Simulation summary

Within B3LYP-D4/C-PCM, the second transition state for cleavage of the In–P bond in the InP cluster model In(OH)2(H2O)-PH2 by OH⁻ in water (no further explicit waters, etchant at 1 mol/L, hydrolysis; at this point: H transfer) is found to have a In-P distance (bond to the leaving group) of 4.112 Å and a magnitude of the imaginary frequency of 904 cm-1. the intermediate in the aqueous cleavage of the In-P bond of In(OH)2(H2O)-PH2 (a cluster model of InP) by acid hydrolysis with H3O⁺ (6 further explicit waters, etchant at 1 mol/L, hydrolysis; at this point: with the bond whole and no new group other than water on the metal) was studied in B3LYP-D4/C-PCM, where its In-P distance (bond to the leaving group) equals 2.723 Å.